First-principles data

Q: What does r2SCAN give for a (001)-oriented surface of Ta₂AlO₆ in P4₂/mnm (17.9-Å-thick slab)?
A: The surface energy σ is 1.60 J/m².

Task: estimate the PBEsol result for the (010) surface of V3S4 in C2/m (4.8 Å film) (remark: not the ground state).
Answer: surface energy σ 1.01 J/m²

Task: estimate the MACE-MPA-0 (machine-learned potential) result for a (101̄0)-oriented surface of CsMgBr₃ in P6₃/mmc (6.5-Å-thick slab).
Answer: surface energy σ 0.09 J/m²

Q: What does LDA give for a (100)-oriented surface of Ta₇Nb in I4/mmm (4.6-Å-thick slab) (remark: doubtful: it includes the strain energy of another functional's geometry)?
A: The surface energy σ is 2.86 J/m².

Task: estimate the r2SCAN+SOC result for a (010)-oriented surface of AuAg₄Al in Cmmm (6.3-Å-thick slab) (remark: doubtful: it includes the strain energy of another functional's geometry).
Answer: surface energy σ 1.13 J/m²

Task: estimate the PBEsol result for a (100)-oriented surface of CaRhBi in Pnma (10.9-Å-thick slab).
Answer: surface energy σ 0.85 J/m²

Task: estimate the HSE03 result for a (100)-oriented surface of LaFe₂AlO₆ in Imm2 (8.4-Å-thick slab) (remark: doubtful: it includes the strain energy of another functional's geometry).
Answer: surface energy σ 1.12 J/m²

Task: estimate the PBEsol result for a (010)-oriented surface of Sr₂ZnAl₃ in Cm (11.7-Å-thick slab).
Answer: surface energy σ 0.94 J/m²

Q: What does PET-OMat-S (machine-learned potential) give for a (001)-oriented surface of lacunar spinel V₄GeSe₈ in F4̄3m (10.0-Å-thick slab)?
A: The surface energy σ is 0.19 J/m².

Task: estimate the rev-vdW-DF2 result for a (101̄0)-oriented surface of VCu₂ in P6/mmm (7.2-Å-thick slab) (remark: doubtful: it includes the strain energy of another functional's geometry).
Answer: surface energy σ 2.49 J/m²

Q: What does PBEsol give for a (010)-oriented surface of Ga₃NAsSb in Cm (7.6-Å-thick slab)?
A: The surface energy σ is 0.45 J/m².

Q: What does LDA give for the (010) surface of Ti2NiAs in P21/m (7.1 Å film) (remark: doubtful: it includes the strain energy of another functional's geometry)?
A: The surface energy σ is 2.18 J/m².

Task: estimate the r2SCAN-L result for the (110) surface of MgLaNiAl in Cmc21 (11.9 Å film) (remark: doubtful: it includes the strain energy of another functional's geometry).
Answer: surface energy σ 1.22 J/m²

Task: estimate the r2SCAN result for a (010)-oriented surface of Cs₂BaCd₂Se₄ in C2/m (6.7-Å-thick slab).
Answer: surface energy σ 0.50 J/m²

Q: What does r2SCAN+rVV10 give for the (010) surface of MnFeB2 in Amm2 (5.8 Å film)?
A: The surface energy σ is 3.60 J/m².

Task: estimate the r2SCAN+rVV10 result for a (001)-oriented surface of BaNiSi in Cmce (15.0-Å-thick slab).
Answer: surface energy σ 1.35 J/m²